Simulation summary

compound & space group & case & method & remark & κL (300 K, defect mass perturbation only) [W/m·K] \\
\hline
3C-SiC & F-43m & B on Si's site, charge -1, no free-carrier scattering, 1e20 defects/cm³ & PBEsol (partly with r2SCAN force constants) + T-matrix and Boltzmann transport & the same calculation in r2SCAN missed its lab check on dopants that give free carriers & 403 \\